Calculated properties

compound & space group & method & density of states within about 0.2 eV of the Fermi level [states/eV per atom] \\
\hline
Ta-Mo-W compound Ta₃MoW₄ & Cmmm & LDA & 0.482 \\